Simulation summary

formula & space group & method & remark & magnetic moment per atom [Bohr magnetons per atom] \\
\hline
Ba2O6RuSn & P4/mmm & HSE06 & doubtful & 0.2 \\